[PET-OMat-S (machine-learned potential)] Ta4CoP (P4/mcc), C substituting for P, 1 in 4: substitution energy = 2.22 eV
[r2SCAN] tetragonal ZnAl2Se4 (I41/amd), point defect Ti_{Al}, 1 in 8: net spin moment of the cell = 1 μB, largest spin moment on one atom = 0.859 μB